Calculated properties

| Crystal | Symmetry | Case | Method | Remark | Result |
|---|---|---|---|---|---|
| HfC | #225 | rhodium diffusing by the vacancy mechanism, substitutional on the C site, paired with a C vacancy, chemical potentials limited by the elemental phases or spontaneous vacancy formation, competing compounds neglected | PBEsol on r²SCAN geometries | the same calculation in r2SCAN missed its lab check; diffusion in real samples may be far faster | activation energy of diffusion with equilibrium vacancies (Hf-rich) 2.70 eV; activation energy of diffusion with equilibrium vacancies (C-rich) 3.92 eV |
| antiparallel bilayer of CdI2-type ZnBr2 on PtSe2 with AbC AcB stacking | - | stacking listed bottom to top, anions in uppercase, layers strained to a common in-plane lattice constant | DFT (LDA) | not checked against measurements | interlayer spacing between the facing atomic planes 3.031 Å; electrostatic potential step (vacuum above minus below) 298.6 mV; interlayer shear mode of rigid layers 14.5 cm-1; interlayer breathing mode of rigid layers 25.6 cm-1 |
| the reaction SiI2CH3* → CH3* + SiI2* on Si-terminated Mo5Si3(110) | - | - | rev-vdW-DF2 | - | C-Si distance in the transition state (breaking bond) 2.20 Å; magnitude of the transition state's imaginary frequency (rigid slab) 272 cm-1; net Bader charge on the adsorbate in the transition state -0.43 e; zero-point correction to the forward barrier -0.05 eV |
| non-crystalline Si2N2O with functional groups at areal densities of 1.7 nm⁻² (NH2), 3.4 nm⁻² (OH) and 3.4 nm⁻² (NH) | - | etch step (*O)2Si(OH)2 + H2O(g) + H2O(g) → (*O)Si(OH)3 + *OH + H2O(g) (H2O breaking the Si-O back bond, with a second H2O as the proton's relay; once the site has reacted with 1 H2O), initial coordination shell of the reacting Si: 4 O at 1.61, 1.62, 1.64 and 1.65 Å, scissile bond 1.65 Å, supercell area 1.18 nm² | HSE06-D3(BJ)//r²SCAN+rVV10 | one patch of a glass that a learned potential made; one site of one small amorphous model; the reference surface relaxed to a lower form; the surface is metastable, as it has a lower form | theoretical gap of the thin slab with its surface states (before the step) 5.21 eV; highest occupied level of the slab (before the step, relative to vacuum) -6.57 eV; lowest unoccupied level of the slab (before the step, relative to vacuum) -1.35 eV; theoretical gap of the thin slab with its surface states (at the transition state) 5.20 eV |
| rearranged form of hydroxylated tetragonal SrTiO3(001), SrO-ended, with OH that bridge two Sr and lattice OH, after replacing 5.0 OH per nm² by Cl | - | removal of one surface atom as SrCl2(g), 1.21 nm² cell | r²SCAN+rVV10 | not checked against measurements; a rebuilt layer, which a real surface needn't reach; an upper bound | removal energy (at the easiest site found, with any ligands taken from the surface) 3.95 eV |
| P42/mnm SnO2 containing 5.7×10²⁰ Se atoms/cm³ in place of 1.04% of the O atoms | - | neutral dopants repeated periodically, r2SCAN lattice constants of the undoped host, site symmetry m (Cs), SOC neglected | DFT (r2SCAN) | not checked against measurements; another form is close in energy, and other methods may prefer it | band velocity relative to the undoped band's (corrected for the array's band folding, conduction band, at the level that one electron per dopant would reach) 0.99; spectral weight kept by the unfolded band (conduction band, at the level that one electron per dopant would reach) 98 %; share of the band on Se (conduction band, at the level that one electron per dopant would reach) 1.0 %; share of the band on the replaced atom before doping (conduction band, at the level that one electron per dopant would reach) 0.5 % |
| hexagonal GaN | - | fluorine at an interstitial site neighboring gallium-site indium, charge -1, atom: N with 3 Ga at 1.87 to 1.99 Å, 1 In at 2.13 Å and 1 F at 2.33 Å, 2.1 Å from the defect | DFT (r2SCAN) | - | Bader charge of N (ground state) -1.57 e; change in the Bader charge of N (from the perfect crystal) 0.04 e |
| a single Al adatom on Al(111) with Mn in a quarter of its top layer | - | - | transition-state theory on PBEsol | not checked against measurements; the adatom is metastable, as it's lower once it enters or rearranges the surface; the adatom is partly embedded, or the surface buckles under it; the added element's arrangement is assumed; the prefactor is assumed, and may be tenfold off; only a scale, as the barrier is under 3 kT | rate per path of exchange with a surface atom (250 °C) 1.3e+12 s⁻¹; rate per path of exchange with a surface atom (400 °C) 2e+12 s⁻¹ |